{"formula": "3C-SiC", "sg": "F-43m", "case": "Pt_C, defects of charge +2 at 1 × 10²⁰ cm⁻³, no scattering by free electrons or holes", "xc": "r²SCAN + T-matrix and Boltzmann transport", "remark": "this method missed its lab check on dopants that give free carriers; the defect's scattering is probably a little low", "mean phonon-defect scattering rate from the force-constant change alone (2 THz) [ns⁻¹]": 0.10, "mean phonon-defect scattering rate from the force-constant change alone (3 THz) [ns⁻¹]": 0.60, "mean phonon-defect scattering rate from the force-constant change alone (4 THz) [ns⁻¹]": 2.6, "mean phonon-defect scattering rate from the force-constant change alone (6 THz) [ns⁻¹]": 230, "mean phonon-defect scattering rate from the force-constant change alone (8 THz) [ns⁻¹]": 100, "mean phonon-defect scattering rate from the force-constant change alone (12 THz) [ns⁻¹]": 88}